According to PET-OMat-S (machine-learned potential), rhombohedral bismuth antimonide (R3m) (+4.5% biaxial strain in the (11-20) plane) (remark: without LO-TO splitting) has a highest zone-center phonon of 107 cm-1.
According to GGA-PBEsol, monoclinic SnSi5Ge6 (Cm) (+0.5% uniaxial strain along [010]) has an energy relative to the unstrained cell of 0.215 meV/atom and a uniaxial stress, positive in tension of 0.646 GPa.
Experiment gives In2O3 (cubic, Ia-3) a band gap of 2.8 eV. At the HSE06@PBE level, rhombohedral indium oxide shows a calculated smallest direct gap of 2.644 eV.
At the WC level, CdZnO2 (P-4m2) (remark: doubtful: the gap is so narrow that the bands may be crossed or inverted) shows a calculated smallest direct gap of 0.021 eV.